DFT results

alpha-quartz SiO₂, pair made of As substituting for Si and C substituting for Si (As(Si)–C(Si)), charge +1, C1 symmetry, local vibrational mode: the highest of 2 / HSE06 at r2SCAN's lattice (remark: its lab check passed, but had no case like this) / harmonic wavenumber 1556 1/cm
otherwise hydrogen-terminated Si(110) surface, band of the Si-Si stretch of SiH3 bonded to Si (mixed with the motion of the slab's own bonds; one mode per cell) at the reacting site before the step SiH3* → SiH* + H2(g) (at two bonded surface atoms (Si-SiH3 and Si-H)), cell area 1.3 nm² / DFT-PBEsol (remark: less sure, as it couples to atoms that were held) / harmonic wavenumber 443 1/cm